Q: What does SevenNet-l3i5+D3(BJ) (machine-learned potential) give for LiO2Cl (P4_2/ncm, no. 138)?
A: The elastic constant C44 is 10.41 GPa and the Poisson's ratio (Hill) is 0.238.

Task: estimate the MACE-MPA-0 (machine-learned potential) result for SrMg2Bi2O8 (R-3).
Answer: elastic constant C44 12.15 GPa, Poisson's ratio (Hill) 0.370, longitudinal sound velocity v_l (polycrystalline) 3.432 km s⁻¹, polycrystalline shear wave velocity 1.561 km s⁻¹ and Debye temperature from elastic wave velocities 213.4 K

Task: estimate the PET-OMat-S (machine-learned potential) result for NiAl2Mn2Co3 (P-4m2, no. 115).
Answer: elastic constant C44 139.7 GPa, Poisson's ratio (Hill) 0.279, longitudinal sound velocity v_l (polycrystalline) 6.694 km s⁻¹, polycrystalline shear wave velocity 3.707 km s⁻¹ and Debye temperature from elastic wave velocities 541.9 K

Task: estimate the MACE-MPA-0 (machine-learned potential) result for CdNiLa (P-62m, no. 189).
Answer: elastic constant C44 33.93 GPa, Poisson's ratio (Hill) 0.332, longitudinal sound velocity v_l (polycrystalline) 3.391 km s⁻¹, polycrystalline shear wave velocity 1.700 km s⁻¹ and Debye temperature from elastic wave velocities 200.8 K